First-principles data

When BaMoO6SrZn (#216) is calculated with EV93, the calculated band gap is 2.3 eV.